NbTiVO6 (Cm, No. 8) by HSE06 → largest local spin magnetic moment μ_spin 1.811 Bohr magnetons
EuZn2Sb2 (P-3m1), at 6 GPa by PBE → largest local spin magnetic moment μ_spin 6.767 Bohr magnetons
Cr2O3 (R-3c), +1% biaxial strain in the (11-20) plane by PBE → largest local spin magnetic moment μ_spin 2.823 Bohr magnetons; vs expt.: unstrained Cr2O3 (corundum, R-3c): ordered moment = 2.8 μB (for Cr, neutron diffraction)
TaFeO4 (F222, No. 22), -0.8% strain applied along the [100] axis by PBEsol → largest local spin magnetic moment μ_spin 3.685 Bohr magnetons, total energy per atom referenced to zero strain 0.699 meV per atom, applied uniaxial stress (σ > 0 for tension) -2.157 GPa; vs expt.: unstrained TaFeO4 (P42/mnm): ordered moment = 2.96 μB (for Fe, 77 K)
NiMgKO6I (P312, No. 149), (0001) in-plane biaxial strain of +1.2% by PBEsol → largest local spin magnetic moment μ_spin 1.518 Bohr magnetons, total energy per atom referenced to zero strain 3.002 meV per atom, average in-plane stress (σ_xx + σ_yy)/2 (tensile > 0) 2.904 GPa
Sm2S3 (Pnma, No. 62) by HSEsol → largest local spin magnetic moment μ_spin 5.040 Bohr magnetons
VTlCs2O4 (P2_1/m, No. 11) by r2SCAN → largest local spin magnetic moment μ_spin 0.000 Bohr magnetons
NiP2O6 (P-31m, No. 162) by WC (remark: not the ground state) → largest local spin magnetic moment μ_spin 1.629 Bohr magnetons